Computed values

Task: estimate the r²SCAN result for an In atom (with a share of the trapped electrons; neighbours O at 2.11, 2.30, 2.44 and 2.55 Å; nearest metal Ga at 2.75 Å; 3.47 Å from the defect) at interstitial H (charge -1; as a hydroxyl; nearest metals Ga at 2.5 Å, Zn at 2.7 Å, In at 2.7 Å, Ga at 3.0 Å and In at 3.0 Å) in amorphous In-Ga-Zn-O (In:Ga:Zn = 1:4:1) (remark: a learned potential made the glass; it may ionize in a larger cell; metals trap two of the electrons, and in HSE06 such forms are almost never as stable as charge +1; includes a lasting rearrangement of the glass).
Answer: gain ΔNs in sphere-integrated s-state occupation, referenced to the same atom in the defect-free system 0.30

Q: What does HSE06 on r2SCAN geometries give for an In atom (bonded to 5 O; to 6 O without the defect; 1.98 Å from the defect) at an O vacancy (charge +2; the missing O was bonded to 3 In and 1 Ga; nearest metals In at 2.0 Å, In at 2.2 Å, Ga at 2.4 Å, In at 2.8 Å and Zn at 3.6 Å) in amorphous InGaZnO4 of low density (4.75 g/cm³) (remark: such values missed their lab check, which had only other elements; a learned potential made the glass; includes a lasting rearrangement of the glass)?
A: The C_Q (e²qQ/h) of ¹¹⁵In is 391 MHz.

Q: What does r2SCAN on HSE06 geometries give for the Si–Mg complex (Si_B–Mg_B) in cubic BN (charge +1, spin 1/2, about Cs symmetry, nucleus: B with 4 N at 1.54 to 1.56 Å, 1.54 Å from the atom with the most spin) (remark: in a test radical the isotropic part was over 25% off the all-electron value)?
A: The ¹¹B Fermi contact term A_iso is -16.5 MHz and the A_dip(¹¹B) (A∥ = A_iso + 2A_dip) is 1.04 MHz.

Task: estimate the r²SCAN result for near-interfacial oxygen vacancy in the Al₂O₃/Ge(001) system (0.4 Å into the amorphous Al2O3 from interface 1, the upper (001) face of Ge against Al2O3, total charge +2, reaction: H in the O vacancy + H on a nearby anion → the vacancy + H2) (remark: one path at one site in one model; only H's modes are counted; not checked against measurements).
Answer: zero-point energy of the transition state minus that of the reactant state, with hydrogen -0.109 eV, ZPE correction to the forward barrier (D) -0.077 eV, ΔE_ZPE,rev (H) -0.046 eV, change in reverse barrier height due to zero-point energy, D case -0.033 eV, zero-point energy contribution to ΔE of reaction, with hydrogen -0.063 eV and ZPE(final state) − ZPE(initial state), D isotope -0.044 eV

Task: estimate the optB88-vdW//rev-vdW-DF2 result for N2H4(ads) → NH2NH(ads) + H(ads) on Ir(111) at a CH2CHCH2 precoverage of 2.9 nm⁻² (A = 1.03 nm²) (remark: the same calculation in rev-vdW-DF2 missed its lab check on clean surfaces' barriers; the layer rearranges into a higher form than its reference, and a lower one may exist).
Answer: reverse barrier height, Eb,rev, from products at infinite separation on the surface 1.02 eV

Q: What does r2SCAN-D4/SMD//B3LYP-D4 give for the aqueous oxidation of the Si-Si bond of SiH(OSiH3)2-SiH3 (a cluster model of silicon's native oxide) by H2SO5 (extra explicit H2O: 3, etchant: 1 M and preassociated, oxidation: single-step) (remark: this method missed its lab check)?
A: The Gibbs free energy barrier at 25 °C (largest rise from the reactants or any preceding minimum) is 82.4 kJ/mol and the log10(k_Eyring/s⁻¹) per bond at 25 °C with 1 mol/L pre-associated etchant is -1.6.

Q: What does binary-encounter-Bethe (BEB) theory on G0W0 levels//ωB97X-D3(BJ) give for gaseous GeH2(NCMe) (name: (acetonitrile)dihydridogermanium) (remark: not checked against measurements)?
A: The total ionization cross section at an incident electron energy of 8 eV is 0.111 Å², the total ionization cross section at an incident electron energy of 10 eV is 0.928 Å², the total ionization cross section at an incident electron energy of 12 eV is 1.98 Å², the total ionization cross section at an incident electron energy of 15 eV is 3.48 Å², the total ionization cross section at an incident electron energy of 20 eV is 6.00 Å² and the total ionization cross section at an incident electron energy of 30 eV is 9.38 Å².

Task: estimate the PBEsol ΔSCF on r2SCAN+rVV10 geometries result for a surface Ge atom (bonded to H and 2 Ge, and to F of the adsorbate; 1.6 Å below the adsorbate-free surface's top heavy atom) beside reacted F2 (split into 2 × F (on Ge)) on Ge(100)-(2×1) slab with one OH at the same end of every dimer in a row and one H at the opposite end (coverage 0.78 × 10¹⁴ cm⁻²) (remark: a 3p hole stands in for the 3d one; other products may be lower).
Answer: Ge 3d5/2 core ionization energy (relative to the vacuum level of the surface with no adsorbate, calibrated using one experimental peak) 34.75 eV and Ge 3d5/2 chemical shift referenced to the substrate's own Ge 3d5/2 line 0.88 eV